Calculated properties

We ran hybrid DFT (HSE06) on cubic VCr [Fd-3m] and found that its density of states within about 0.2 eV of the Fermi level is 0.787 states/eV per atom and its mean Fermi velocity is 5.377 10⁵ m/s.

When monoclinic HfZr2PdNiCuAl3 [Pm] is calculated with hybrid DFT (HSE06), the density of states within about 0.4 eV of the Fermi level is 0.452 states/eV per atom and the energy of mixing from Zr3PdNiCuAl3 and Hf3PdNiCuAl3 in the P-6 structure is -0.930 meV/atom.

We ran DD-PBE0 on a germanium-for-zinc substitution (Ge_Zn) in 2H-ZnSe (1 in 18) and found that its calculated widest gap near the Fermi level is 1.723 eV and its calculated gap between filled and empty levels is 1.723 eV. As measured, undoped ZnSe (wurtzite, P63mc) has a band gap of 2.8 eV (300 K, direct).

We ran DFT (r2SCAN) on a tetragonal TiPt8(100) slab [I4/mmm] (8.3 Å film) and found that its density of states within about 0.2 eV of the Fermi level is 1.128 states/eV per atom.